DFT results

[PBEsol] Ta3Mo4 in I4/mmm: B_0 = 253 GPa
[PBEsol] Ir₆Cu₃AlIn₂ in C2/m: density of states within about 0.4 eV of the Fermi energy = 0.958 states/eV per atom, VRH shear modulus G = 69.38 GPa, VRH-averaged elastic modulus E = 188.8 GPa, Poisson's ratio ν_H in the Hill approximation = 0.361, longitudinal wave speed c_L in a polycrystal = 4.529 km s⁻¹, polycrystalline shear wave velocity = 2.114 km s⁻¹
[PBEsol] Ni₅Cu₂Au₂ in Immm, -2% biaxial strain in the (001) plane (remark: doubtful): ΔE vs. the undeformed cell = 9.614 meV atom⁻¹
[r2SCAN-L] AgRhSi₂ in P2₁/m (remark: doubtful: it includes the strain energy of another functional's geometry): E_form = -0.1 eV/atom